formula & case & functional & remark & EA [eV] \\
\hline
tungsten ditelluride & two-dimensional crystal, +1% biaxial strain in its plane & r²SCAN & - & 3.89 \\
InGaSSe & two-dimensional crystal, +4.8% uniaxial strain in its plane, at right angles to a shortest lattice vector & r²SCAN & doubtful & 4.81 \\
PbFI & two-dimensional crystal, -1.5% biaxial strain in its plane & vdW-DF-cx & - & 4.13 \\
BiSb$_{5}$Se$_{9}$ & two-dimensional crystal, +2.4% uniaxial strain in its plane, at right angles to a shortest lattice vector & WC & - & 5.10 \\
HfS2 & sheet & LDA & - & 5.41 \\
gallium telluride & two-dimensional crystal & PW91 & - & 3.92 \\
SnPtS$_{4}$ & two-dimensional crystal & HSE & - & 4.58 \\
SnSb$_{2}$Te$_{4}$ & two-dimensional crystal & HSE06@PBE & - & 4.02 \\
carbon & two-dimensional crystal, +3% uniaxial strain along a shortest lattice vector & GGA-PBE & - & 4.52 \\
SnSSe & two-dimensional crystal, +2% biaxial strain in its plane & GGA-PBE & - & 5.15 \\
Sc2SeTe2 & sheet, +1% uniaxial strain in its plane, at right angles to a shortest lattice vector & GGA-PBE & - & 4.63 \\
PbZnTe$_{2}$ & two-dimensional crystal, -0.5% biaxial strain in its plane & PBE0@PBE & doubtful & 3.70 \\
In$_{2}$Ga$_{4}$Se$_{3}$S$_{3}$ & two-dimensional crystal, +3% uniaxial strain along a shortest lattice vector & GGA-PBEsol & doubtful & 4.26 \\
Al$_{2}$TeSe & two-dimensional crystal & PBE0@PBE & doubtful & 3.10 \\
ZrPtS2Se2 & sheet, on the lattice of ZrSnS2Se2 & HSE & doubtful & 4.92 \\
cadmium iodide & two-dimensional crystal & vdW-DF-C09 & - & 3.09 \\
magnesium iodide & two-dimensional crystal, +1.6% uniaxial strain in its plane, at right angles to a shortest lattice vector & GGA-PBEsol & - & 2.84 \\
NbReS$_{4}$ & two-dimensional crystal, +1.2% biaxial strain in its plane & HSE06@PBE & - & 4.26 \\
lithium tetrachloroaluminate & two-dimensional crystal & GGA-PBEsol & - & 3.10 \\
HfPtS2Se2 & sheet, +0.8% biaxial strain in its plane & GGA-PBEsol & doubtful & 5.19 \\
WMoS$_{4}$ & two-dimensional crystal, -2% uniaxial strain along a shortest lattice vector & LAK & - & 3.96 \\
Cr$_{2}$IBr$_{5}$ & two-dimensional crystal, -1% biaxial strain in its plane & GGA-PBEsol & doubtful & 4.60 \\
MoTe2 & sheet, -1% biaxial strain in its plane & LDA & - & 3.91 \\
boron nitride & two-dimensional crystal, +1.5% biaxial strain in its plane & HSE06@PBE & - & 1.00 \\
BiSb$_{3}$Te$_{6}$ & two-dimensional crystal & HSE & - & 4.14 \\
magnesium oxide & two-dimensional crystal & WC & - & 1.21 \\
SnBiSbTe4 & sheet, +2% biaxial strain in its plane & r²SCAN & - & 4.48 \\
HSnPO$_{3}$ & two-dimensional crystal & GGA-PBEsol & - & 2.02 \\
tungsten disulfide & two-dimensional crystal & LDA & - & 3.94 \\
In$_{3}$GaSe$_{3}$S & two-dimensional crystal, -2.4% biaxial strain in its plane & revPBE+D3(BJ) & - & 3.75 \\
Al$_{2}$SeS & two-dimensional crystal & GGA-PBE & doubtful & 3.99 \\
WMoO$_{6}$ & two-dimensional crystal & GGA-PBEsol & doubtful & 7.53 \\